DFT results

According to r2SCAN+rVV10 on rev-vdW-DF2 geometries, an ordered monolayer of the silanetriol C4H12O3Si (O-H* + R-Si(OH)3 → O-Si(OH)2R* + H2O, R = butyl) on β-Si₃N₄(0001) with surface densities of 6.0 nm⁻² for OH and 6.0 nm⁻² for NH (remark: this kind of calculation missed its lab check; the silanes aren't cross-linked) has a packing density with the lower energy per molecule (2 vs. 4) of 2.00 molecules/nm². At the r2SCAN+rVV10 level, one W atom on free-standing monolayer 1H-WSe2 with one W vacancy (where it lands from above, in a periodic sheet of 80 atoms) shows an E_HOMO − E_vac (atom side) of -5.34 eV and an ε_LUMO relative to E_vac on the atom's side of -3.64 eV. According to binary-encounter-Bethe (BEB) theory on Hartree-Fock orbitals with an ωB97M-V threshold, gaseous ZrF(NMe2) (name: (dimethylamido)fluorozirconium) (remark: not checked against measurements; Hartree-Fock's electronic state may differ from DFT's; a ground state's spin is unsure) has a 50 eV total electron ionisation (EI) cross-section of 12.6 Å², a 70 eV total electron ionisation (EI) cross-section of 13.3 Å², a 100 eV total electron ionisation (EI) cross-section of 13.1 Å², a 200 eV total electron ionisation (EI) cross-section of 10.5 Å², a 500 eV total electron ionisation (EI) cross-section of 6.30 Å² and a 1000 eV total electron ionisation (EI) cross-section of 3.85 Å². At the HSE level, an O vacancy near the interface of amorphous Al2O3 on amorphous InGaZnO4 (2.0 Å into the amorphous Al2O3 from interface 2) (remark: one site in one model; shallow levels aren't counted; a lower structure may be missing) shows an only stable charge state within the gap of amorphous InGaZnO₄ of 2 e. According to r2SCAN+rVV10, a shorted capacitor of polar (Pca21) HfO2 (001) between SrO-ended SrVO3(001) electrodes (8 cation planes thick, cubic perovskite SrVO3 strained to fit the film, abrupt single-domain model, polarization counted from cubic fluorite, at the interface that the polarization points toward) (remark: not checked against measurements; the electrode is strained by up to 7.2%) has an interfacial Hf–Sr contact density (Hf in the film, Sr in the electrode) of 30.6 per nm², a d_min(Hf_film–Sr_electrode) of 3.55 Å and an average length of interfacial contacts between Hf atoms of the film and Sr atoms of the electrode of 3.66 Å. According to r²SCAN, interstitial molecular O₂ in low-density amorphous InGaZnO₄ (ρ = 5.24 g/cm³) (at a site beside a void where it rests at charge 0 as a triplet O2 molecule, with O bonded to no metal, and O bonded to no metal) (remark: a learned potential made the glass; not checked against measurements, and a related check on crystals missed; one site in one model; includes a lasting rearrangement of the glass) has a defect correlation energy U_eff of -0.42 eV. According to rev-vdW-DF2, an adlayer of CH3O on Al-terminated γ-TiAl(110) (1.37 nm² cell) (remark: not checked against measurements; at best metastable in rev-vdW-DF2; may be far too high, as forms that rebuild the surface were set aside) has a mean formation energy per adsorbate at 17.5 per nm², referenced to CH₄(g), H₂O(g) and H₂(g) of 1.48 eV. At the B3LYP-D4/C-PCM with no outer waters level, aqueous [Ce(OH)3(H2O)4]⁺ (pentagonal bipyramidal, singlet) shows a highest harmonic frequency of 3836 cm-1. At the GGA-PBEsol level, 1/2⟨110⟩ edge dislocation with an S interstitial in Cu [Fm3̄m, cubic] (Burgers vector 1/2⟨110⟩, line along ⟨112⟩, glide plane (111), one defect per 8.7 Å of line) shows a distance between S and its closest neighboring atom at the core of 2.15 Å, a Löwdin atomic charge of S at the dislocation core of -0.66 e, a distance from the dislocation core center to the most stable site of 1.0 Å and an excess Voronoi volume of its most stable site in the clean dislocation core of 3.1 %. At the transition-state theory on r2SCAN-D4//PBE0-D3(BJ) level, the gas-phase reaction GeH3(NHMe) → GeH2 + MeNH2 (remark: not checked against measurements) shows a log10 k_uni (s⁻¹) in the high-pressure limit at 200 °C of -10.0, a log10 k_uni (s⁻¹) in the high-pressure limit at 300 °C of -5.9 and a log10 k_uni (s⁻¹) in the high-pressure limit at 400 °C of -3.0. According to dielectric-dependent r2SCAN hybrid on r2SCAN geometries, C_i at the Si-terminated core of the 90° Shockley partial of a basal-plane dislocation in SiC [P6₃mc, hexagonal] (4H polytype, Burgers vector 1/3⟨1-100⟩, line along ⟨11-20⟩, glide plane (0001), core structure: glide set, with the double-period reconstruction, one defect per 12.3 Å of line) (remark: the same calculation in r2SCAN missed its lab check in Si; the core shifts or is rebuilt, so it depends on the defects' spacing) has a dislocation binding energy of the defect with charge 0, positive if attractive of 3.63 eV. According to ωB97M-V//ωB97X-D3(BJ), gaseous Zr(NH2)2 (name: diamidozirconium) (remark: not checked against measurements; a ground state's spin is unsure; spin-contaminated; not a one-electron transition, so may not be a spectrum's first strong band) has an IE_v of 6.07 eV.